| compound | symmetry | case | functional | remark | result |
|---|---|---|---|---|---|
| monoclinic Ca$_2$HfZrAs$_4$ | P2/m, #10 | - | HISS | - | calculated band-gap energy 0.00 eV |
| trigonal SrLa | P$\bar{3}$m1, #164 | - | DFT (PBEsol) | - | near-Fermi-level density of states (DOS, window half-width ≈ 0.2 eV) 1.406 states/eV per atom; Voigt–Reuss–Hill shear modulus 9.50 GPa; Hill-averaged Young's modulus 24.56 GPa; elastic stiffness coefficient c$_{11}$ 36.11 GPa; elastic stiffness coefficient c$_{12}$ 17.76 GPa; elastic stiffness coefficient c$_{13}$ 7.06 GPa |
| Ti2MoAl5 | Pmm2 | - | MACE-MPA-0 (machine-learned potential) | - | E$_{form}$ -0.33 eV per atom |
| triclinic Zn$_2$Ge$_2$P$_2$SbAs | P1, #1 | +2.4% biaxial strain in the (001) plane, other dimensions held | r2SCAN+D3(BJ)-ATM | - | calculated band-gap energy 0.59 eV |
| orthorhombic Eu$_2$Cu$_2$In | Immm, #71 | - | DFT (PBEsol) | without LO-TO splitting | maximum zone-center phonon frequency (no LO-TO splitting) 169 cm⁻¹ |
| V10AgAu | C2/m | - | MACE-MPA-0 (machine-learned potential) | - | volume per atom 14.1 Å^3/atom |
| rhombohedral LuAlO$_3$ | R$\bar{3}$c, #167 | - | SevenNet-0 (machine-learned potential) | - | volume per atom 10.1 Å^3/atom |
| Zn2Si | Fm-3m | -2% biaxial strain in the (001) plane | HSE06 hybrid DFT | - | frequency of the lowest Γ-point optical mode (negative values denote imaginary frequencies) 133.1 cm⁻¹ |
| rhombohedral GaSb$_3$Se$_4$Te$_2$ | R3m, #160 | +1.6% biaxial strain in the (0001) plane | rev-vdW-DF2 | - | near-Fermi-level density of states (DOS, window half-width ≈ 0.2 eV) 0.080 states/eV per atom |
| rhombohedral Mg$_3$Nb$_2$ | R$\bar{3}$m, #166 | - | HSE06 hybrid DFT | - | E$_{form}$ 0.22 eV per atom |
| monoclinic CuCdGaS$_3$ | Cm, #8 | - | r2SCAN meta-GGA | - | density 4.571 g/cm3; mean NN distance 2.315 Å; lattice parameter along the a axis 12.87 Å; lattice parameter b 3.850 Å; c-axis length 5.550 Å; interaxial angle β in the conventional cell 115.4 deg |
| tetragonal Zr$_3$ScFe$_2$Pd$_2$ | I4mm, #107 | - | r2SCAN meta-GGA | - | net magnetic moment μ 0.22 μB/atom |